Computed values

r²SCAN predicts that the (001) surface of tetragonal ZrS [#109] (S-terminated, with Zr beneath, from the bulk band edges) has an electron affinity of 4.24 eV. r²SCAN predicts that the (001) surface of MgNb2O6 [P42/mnm] (ending in half a plane of MgO2 over NbO2, from the bulk band edges) has an electron affinity of 3.29 eV. HSE predicts that the (10-11) surface of trigonal YF₃ [#165] (F-terminated, with half a layer of F, half a layer of F and Y beneath, from the bulk band edges) has an electron affinity of 0.61 eV. r²SCAN predicts that the (121) surface of tetragonal SrBa₄F₁₀ [#87] (F-terminated, with 4 F beneath, from the bulk band edges) has an electron affinity of 0.52 eV. r2SCAN+rVV10 gives the (1-11) surface of triclinic C₂₀H₂₄N₂O₁₄Rb₂ [#2] (terminated by H (out of HO₂), with half a layer of H, HO, HO, 2 O (out of HO₂) and H beneath, from the bulk band edges) an electron affinity of 3.70 eV. HSE predicts that the (100) surface of tetragonal TiRb₃F₇ [#127] (Rb-terminated, with F beneath, from the bulk band edges) has an electron affinity of 2.18 eV. r²SCAN predicts that the (110) surface of orthorhombic cordierite Al₄Mg₂Si₅O₁₈ (terminated by half a layer of Al₂Si₂, with 4 O beneath, from the bulk band edges) has an electron affinity of 1.85 eV. HSE predicts that the (10-14) surface of rhombohedral Ba₂NF [#166] (Ba-terminated, with NF beneath, from the bulk band edges) has an electron affinity of 0.54 eV. r²SCAN gives the (01-1) surface of Tb2Si2O7 [P-1] (ending in 3 O over O, from the bulk band edges) (remark: 4f levels left out) an electron affinity of 2.25 eV. HSE gives the (100) surface of cubic RhThSb [#216] (terminated by half a layer of Rh, with ThSb beneath, from the bulk band edges) an electron affinity of 2.89 eV. r²SCAN gives the (011) surface of monoclinic VAgTeO₅ [#14] (AgO-terminated, with Te and O beneath, from the bulk band edges) an electron affinity of 3.13 eV. r²SCAN predicts that the (110) surface of InGaN2 [Pmc21] (ending in InGaN2 over InGaN2, from the bulk band edges) has an electron affinity of 4.54 eV. r2SCAN+U+rVV10 gives the (10-2) surface of K2Co(CO3)2·4H2O [P21/c] (ending in H over K, from the bulk band edges) an electron affinity of 1.08 eV. r²SCAN gives the (110) surface of ZnO [F-43m] (ending in ZnO over ZnO, from the bulk band edges) an electron affinity of 5.00 eV. Experimentally, ZnO (P63mc) has an electron affinity of 4.35 eV (approximate). HSE predicts that the (011) surface of Gd5Y3O12 [I212121] (ending in GdO3 over GdY, GdO3 and O, from the bulk band edges) has an electron affinity of 0.27 eV. HSE predicts that the (001) surface of Sr3Fe2O8 [C2/m] (ending in Sr over 2 O, from the bulk band edges) has an electron affinity of 2.68 eV. HSE predicts that the (110) surface of orthorhombic NbAg₃Se₂S₂ [#35] (terminated by half a layer of Ag, with Se beneath, from the bulk band edges) has an electron affinity of 2.61 eV. HSE gives the (001) surface of monoclinic MoO₈N₂ [#14] (O-terminated, with N beneath, from the bulk band edges) an electron affinity of 5.12 eV. HSE predicts that the (001) surface of tetragonal Bi₂TmO₄Br [#123] (terminated by half a layer of Br, with Bi beneath, from the bulk band edges) (remark: 4f levels left out) has an electron affinity of 4.97 eV. r²SCAN predicts that the (10-10) surface of hexagonal VSe [#194] (Se-terminated, with 2 V beneath, from the bulk band edges) has an electron affinity of 3.91 eV. r²SCAN gives the (011) surface of orthorhombic LiB₁₃C₂ [#74] (Li-terminated, with 2 B beneath, from the bulk band edges) an electron affinity of 1.84 eV. r2SCAN+rVV10 gives the (001) surface of monoclinic Sn₅Ti₃S₁₂ [#6] (S-terminated, with Sn and S beneath, from the bulk band edges) an electron affinity of 5.15 eV. HSE gives the (10-10) surface of hexagonal AlInBa₂O₅ [#194] (terminated by half a layer of O, with Ba₃In₂O₂, 4 O and Ba₂Al₄O₄ beneath, from the bulk band edges) an electron affinity of 2.58 eV. r2SCAN+rVV10 predicts that the (211) surface of B2 BaSe (BaSe-terminated, with BaSe beneath, from the bulk band edges) has an electron affinity of 2.61 eV. Experimentally, BaSe (cubic, Fm-3m) has an electron affinity of 0.95 eV (298 K). r²SCAN predicts that the (101) surface of Ga2GeS [I-42d] (ending in half a plane of Ga over Ge, Ga and Ge, from the bulk band edges) has an electron affinity of 3.78 eV. HSE predicts that the (01-11) surface of trigonal ZnMg₂Sb₂ [#156] (Sb-terminated, with Mg beneath, from the bulk band edges) has an electron affinity of 4.44 eV. r2SCAN+rVV10 gives the (100) surface of orthorhombic SnSO₄ [#62] (terminated by O (out of SO), with S (out of SO) and 2 O beneath, from the bulk band edges) an electron affinity of 3.80 eV. r2SCAN+U gives the (101) surface of ZnNi4O5 [C2/m] (ending in ZnNi4O5 over ZnNi4O5, from the bulk band edges) an electron affinity of 2.23 eV. HSE predicts that the (10-11) surface of hexagonal NdCl₃O₁₂ [#176] (terminated by O (out of 4 O), with O (out of ClO), O (out of ClO), Cl (out of ClO), O, Cl (out of ClO), 3 O (out of 4 O) and O beneath, from the bulk band edges) (remark: 4f levels left out) has an electron affinity of 3.21 eV. r2SCAN+U gives the (10-11) surface of PbSb2O6-type MnSb₂O₆ (O-terminated, with O and Sb beneath, from the bulk band edges) an electron affinity of 5.20 eV. r²SCAN predicts that the (101) surface of tetragonal Cu₂AgPS₄ [#121] (terminated by half a layer of Ag, with S beneath, from the bulk band edges) has an electron affinity of 3.36 eV. r²SCAN predicts that the (110) surface of orthorhombic Ge₃O₄ [#55] (Ge-terminated, with O beneath, from the bulk band edges) has an electron affinity of 3.40 eV.